Simulation summary

r2SCAN with HSE06 band edges run on MgAl2O4 spinel (Fd-3m), Li on Mg's site (remark: a further charge may be stable; this method missed its lab check) finished: highest thermodynamically stable charge state = 0.00 e, lower end of the stable charge-state range = -1 e
RPBE//r2SCAN+rVV10 run on F-terminated β-Ga2O3(010) (11.6 F/nm²), reaction Ga(py)* + pyridine(g) → Ga(py)2* (py = pyridine) at a top Ga atom (originally bonded to 3 F and 2 O), surface area of 1.37 nm² per cell (remark: not checked against measurements; a state may be metastable; crowded by its periodic images; the surface is metastable, as it has a lower form) finished: reaction energy of the ligand's uptake = 0.46 eV
scalar-relativistic r2SCAN run on an isolated pair of neutral Co and Re atoms, lowest electronic state found, classical scattering by the repulsive part of the potential, by centre-of-mass energy (remark: not checked against measurements) finished: momentum-transport cross section for collisions at 100 eV = 3.93 Å², momentum-transport cross section for collisions at 300 eV = 2.63 Å², momentum-transport cross section for collisions at 1000 eV = 1.55 Å², momentum-transport cross section for collisions at 3000 eV = 0.874 Å²
ωB97M-V//ωB97X-D3(BJ) run on gas-phase ion-pair formation e⁻ + iPrOH → CH3CHOH⁺ + CH3⁻ + e⁻, parent molecule: isopropanol (remark: not checked against measurements) finished: thermochemical onset at 0 K = 10.22 eV
r2SCAN+rVV10 run on bare C54-phase TiSi2(001), reaction RuCpEt(CO)2 → Ru(C5H5)Et(CO)* + CO* (RuCpEt(CO)2 = dicarbonyl(cyclopentadienyl)(ethyl)ruthenium), A = 1.57 nm² per cell (remark: this method missed its lab check on barriers; a higher saddle may lie on the way; other bonds change too; the slab has a lower form) finished: transition-state energy relative to the separated reactants = -2.67 eV
transition-state theory on HSE06-D3(BJ)//r2SCAN+rVV10 with a ωB97M-V cluster correction run on Si(111), with one H on each top Si atom, etch step (*Si)Ge(OH)3 + HF(g) → *SiH + GeF(OH)3(g) (HF breaking the last Ge-Si back bond), 1.15 nm² cell (remark: r2SCAN+rVV10 missed its lab check on barriers) finished: log10 of the elementary-step rate per free surface site in s⁻¹ from the gas at p = 1 Torr and T = 25 °C = -25.8, log10 of the elementary-step rate per free surface site in s⁻¹ from the gas at p = 1 Torr and T = 250 °C = -14.0, log10 of the elementary-step rate per free surface site in s⁻¹ from the gas at p = 1 Torr and T = 600 °C = -7.6, log10 of the forward rate constant (s⁻¹) at 25 °C, starting from the adsorbed reactant = -23.9, log10 of the forward rate constant (s⁻¹) at 250 °C, starting from the adsorbed reactant = -8.5, log10 of the forward rate constant (s⁻¹) at 600 °C, starting from the adsorbed reactant = -0.3
RPBE on rescaled PBEsol geometries run on Al (132) surface (Fm-3m, cubic), vicinal to (111), no surface reconstruction (remark: not checked against measurements) finished: vacuum work function = 4.08 eV; vs observed: Al (Fm-3m): work function = 4.1 eV (typical value)
hybrid DFT (HSE06) run on O-site vacancy in a low-density amorphous InGaZnO4 model (5.53 g/cm³), mean over 4 sites with 1 In + 1 Ga + 1 Zn around the O site, Fermi level at the conduction band minimum, against ½O2 (remark: a learned potential made the glass; not checked against measurements; some of its traps are shallow in r2SCAN, and may ionise in a larger cell) finished: formation energy in charge state 0 = 3.54 eV
r2SCAN-D4//ωB97X-D3(BJ) run on gas-phase dissociative ionization e⁻ + MoO2Cl2(NMe3) → MoO2Cl2 + NMe3⁺ + 2 e⁻ (remark: not checked against measurements) finished: thermochemical onset at 0 K = 8.32 eV
hybrid DFT (HSE06) run on Zr5Rh2In4 (Pbam), r2SCAN structure, axes c < a < b finished: mean Fermi velocity v_F = 5.77 ×10⁵ m/s
PBE0-D3(BJ)/SMD//B3LYP-D4 with no outer waters run on aqueous conversion of [Pb(H2O)6]²⁺ (distorted pentagonal pyramidal, singlet) to [Pb(H2O)3]²⁺ (trigonal pyramidal, singlet), reaction balanced with liquid water (remark: not checked against measurements) finished: Gibbs energy change under standard-state conditions at 25 °C = -2.8 kJ/mol
r2SCAN+rVV10 run on otherwise H-covered GaN(0001), reaction NH3(g) + CH3* → NH2* + CH4(g) (exchange with a surface group; the molecule's H atom bonds to the surface group's C atom, and the rest of the molecule stays on the surface) at a surface B atom next to Ga, H on three top atoms in four, a neighbouring Ga bears H, 1.05 nm² cell (remark: not checked against measurements) finished: activation energy with respect to the adsorbed reactant = 1.95 eV, transition-state energy relative to the separated reactants = 0.01 eV, E_a,rev (from adsorbed products) = 1.17 eV
optB88-vdW//rev-vdW-DF2 run on the reaction Mo((CH3)3CN)2(N(CH3)2)* → Mo((CH3)3CN)2* + N(CH3)2* on Si-terminated hexagonal MoSi2(10-11) (remark: this method puts whole depositions too far uphill) finished: energy of reaction with all species adsorbed separately = -0.39 eV
r2SCAN-D4//PBE0-D3(BJ) run on gas-phase reaction Zn(guan)2 → Zn(guan) + guan, guan: N,N'-diisopropyl-2-dimethylamidoguanidinato (remark: not checked against measurements) finished: bond dissociation enthalpy at 298 K = 353.6 kJ/mol
DFT (r2SCAN) run on diamond-cubic Ge (Fd-3m, cubic), substitutional N dopant (N_Ge), lowest-energy configuration for each charge state finished: one third of the trace of the isotropic elastic dipole tensor, Tr(P)/3, in the 0 charge state (positive if the defect expands the lattice) = -9.7 eV
rev-vdW-DF2 run on SiBr2CH3* on Mo(110) (remark: some starts fell apart, so it may be short-lived) finished: total net Bader charge summed over the adsorbate atoms = -0.65 e, ΔΦ (after minus before adsorption) at one adsorbate per 1.12 nm² = -0.55 eV, top harmonic vibrational frequency of the adsorbed species = 2986 cm^-1